Calculated properties

r2SCAN on r2SCAN+rVV10 geometries gives one Xe atom in a-GeSe2 (one amorphous cell, at the diffusion path's bottleneck, nearest atom 2.5 Å from its center in the gas-free matrix, minimum penetrant–matrix distance Xe–Se 3.16 Å) (remark: not checked against measurements; a learned potential made the glass; the top is approximate, as no saddle converged) an ETS − E_gas for permeation (TS: highest point of the easiest path through the glass, gas: free-gas reference state) of 1.66 eV and a diffusion activation energy ED (maximum along the most favourable pathway through the glass, measured from the most stable site) of 1.60 eV.